Simulation summary

compound	symmetry	method	band gap by PBE0 [eV]
Li2ZnBe3B2O8	P-4	PBE0	7.95
ZnBe3O4	I-42m	PBE0	7.11
Sr2BeSi2O7	C2/c	PBE0	7.16